| Crystal | System | Theory | Remark | Result |
|---|---|---|---|---|
| pristine Ti(0001) | ordered monolayer of the carboxylic acid C7H6O2 (R-COOH → RCOO* + ½ H2, R = phenyl), 2-molecule cell, 4.49 molecules/nm² | BEEF-vdW on rev-vdW-DF2 geometries | not checked against measurements; r2SCAN+rVV10's magnetism here may be an artefact; a carboxylate has bent over, and binds through its carbon too; without spin, though the layer may be magnetic | ΔE_rxn per molecule (vs uncoated surface + gas, negative if favourable) -4.54 eV |
| (0001) face of 4H-SiC fully covered with OH, one on each surface Si atom | ordered monolayer of the silanetriol C11H26O4Si (O-H* + R-Si(OH)3 → O-Si(OH)2R* + H2O, R = 11-hydroxyundecyl), 1-molecule cell, 4.07 molecules/nm² | optB88-vdW on rev-vdW-DF2 geometries | not checked against measurements; on the hexagonally stacked one of this polytype's two terraces; the silanes aren't cross-linked | ΔE_rxn per molecule (vs uncoated surface + gas, negative if favourable) -1.84 eV |
| pristine Ir(111) | ordered monolayer of the carboxylic acid C13H10O2 (R-COOH → RCOO* + ½ H2, R = biphenyl-4-yl), 2-molecule cell, 5.24 molecules/nm² | BEEF-vdW on rev-vdW-DF2 geometries | not checked against measurements; a thicker slab probably binds a little more strongly | ΔE_rxn per molecule (vs uncoated surface + gas, negative if favourable) -0.55 eV |
| pristine Pd(111) | ordered monolayer of the carboxylic acid C9H18O2 (R-COOH → RCOO* + ½ H2, R = octyl), 1-molecule cell, 5.09 molecules/nm² | r2SCAN+rVV10 on rev-vdW-DF2 geometries | not checked against measurements; r2SCAN+rVV10's magnetism here may be an artefact | ΔE_rxn per molecule (vs uncoated surface + gas, negative if favourable) -1.00 eV; bare-substrate work function 5.34 eV |